DFT results

optB88-vdW//rev-vdW-DF2 run on SiH3Cl adsorbed on the Si-terminated (10-12) face of TaSi2 after preadsorption of 3.9 N(CH3)2 species per nm², surface cell area 1.53 nm² (remark: the same calculation in rev-vdW-DF2 missed its lab check on clean surfaces; a pose with a barely broken bond is lower; an adsorbed state may be short-lived) finished: adsorption energy (negative if bound) = -0.42 eV
r2SCAN+rVV10//rev-vdW-DF2 run on CH3 on Cp-precovered Ir(111) (1.9 Cp/nm²), surface cell area 1.61 nm² (remark: the same calculation in rev-vdW-DF2 missed its lab check on clean surfaces; the layer has a lower arrangement that the search missed) finished: adsorption energy (negative if bound) = -2.10 eV
HSE06-D3//r2SCAN+rVV10 run on H2O2 adsorbed on the clean Cu2O(111) surface, molecular adsorbate, areal density 0.81 nm⁻² (remark: at best metastable, as a reacted form is lower in r2SCAN+rVV10) finished: adsorption energy (negative if bound) = -1.18 eV
rev-vdW-DF2 run on SiHCl3 adsorbed on Si-terminated C54-TiSi2(111) precovered with 10.3 Cl per nm², 1.36 nm² cell (remark: this method missed its lab check on clean surfaces; the surface itself rearranges; the layer rearranges into a lower form than its reference; the layer has a lower arrangement that the search missed; may include a further rebuilding of the surface) finished: adsorption energy (negative if bound) = -0.40 eV
ωB97M-V//r2SCAN+rVV10 run on CH4 adsorbed on bare GaP(110), coverage 0.80 per nm², intact (remark: the same calculation in r2SCAN+rVV10 missed its lab check) finished: adsorption energy (negative if bound) = -0.23 eV
RPBE//rev-vdW-DF2 run on MoH2Cp2 adsorbed on Mo(321) precovered with 10.8 H per nm², 1.67 nm² cell (remark: the same calculation in rev-vdW-DF2 missed its lab check on clean surfaces; an adsorbate's ring lies on the surface, and has nearly left its metal) finished: adsorption energy (negative if bound) = -0.33 eV
r2SCAN+rVV10 run on SiMe3(NHSiMe3) adsorbed on bare rutile SnO2(110), molecular adsorbate, areal density 0.78 nm⁻² (remark: not checked against measurements; depends on the slab's thickness; at best metastable, as a reacted form is lower in r2SCAN+rVV10) finished: adsorption energy (negative if bound) = -2.26 eV
RPBE//rev-vdW-DF2 run on Ru(tmm)(CO)3 adsorbed on Ru(10-15) precovered with 8.9 CO per nm², 1.69 nm² cell, tmm: trimethylenemethane (remark: the same calculation in rev-vdW-DF2 missed its lab check on clean surfaces; an adsorbed state may be short-lived) finished: adsorption energy (negative if bound) = 1.41 eV
r2SCAN+rVV10 run on SiH2(NHtBu)2 adsorbed on hydroxylated β-Ga2O3(010), with 5.8 terminal OH and 5.8 bridging OH per nm², molecular adsorbate, areal density 0.49 nm⁻² (remark: not checked against measurements) finished: adsorption energy (negative if bound) = -1.17 eV
rev-vdW-DF2//r2SCAN+rVV10 run on GaMe3 adsorbed on hydroxylated monoclinic ZrO2(001), with 7.5 bridging OH per nm², molecular adsorbate, areal density 0.93 nm⁻² (remark: not checked against measurements) finished: adsorption energy (negative if bound) = -0.84 eV
optB88-vdW//rev-vdW-DF2 run on cyclic fragment cyclo[CH2CH2CH2CH2CH2CH2] adsorbed at the Mo/Si-terminated (110) facet of tetragonal MoSi2 (remark: the same calculation in rev-vdW-DF2 missed its lab check) finished: adsorption energy (negative if bound) = -0.75 eV, formation energy (against CH4(g) and H2(g)) = 3.08 eV
rev-vdW-DF2 run on SiH2Cl2 on Ni/Si-terminated NiSi(111) in the presence of preadsorbed chlorine (6.9 × 10¹⁴ atoms/cm²), surface cell area 1.16 nm² (remark: this method missed its lab check on clean surfaces) finished: adsorption energy (negative if bound) = -0.37 eV, change in adsorption energy from the clean surface (positive if weaker) = 0.03 eV